methylated amorphous SiO2 with 2.8 Si-CH3/nm² and 1.4 OH/nm² (model of SiOCH), reaction O-H* + MoCl5 → O-MoCl4* + HCl at a full inhibitor layer of butylphosphonic acid (bound by BuPO3H2 + OH* → PC4H10O3* + H2O; 0.7 per nm²), simulation cell cross-section 1.45 nm²; r2SCAN+rVV10 (remark: one patch of a glass that a learned potential made; the slab may have a lower form); Bader charge of the reacting O atom at the transition state -1.34 e; Bader charge of the reacting H atom at the transition state 0.51 e; Bader charge of the reacting Mo atom at the transition state 2.18 e; Bader charge of the reacting Cl atom at the transition state -0.48 e